Calculated properties

| crystal | space group | functional | calculated maximum bandgap in the neighbourhood of the Fermi energy [eV] | calculated occupied-unoccupied gap [eV] |
|---|---|---|---|---|
| PdTeO3 | P21/m | HISS | 3.014 | 3.014 |